## cyclo[CH2CHCHCHCHCH](ads) on TiN(100), N/Ti-terminated
rev-vdW-DF2 results
shortest bond from adsorbate C to surface Ti: 2.36 Å
shortest bond from adsorbate H to surface Ti: 2.14 Å
longest C-C bond length within the adsorbate: 1.51 Å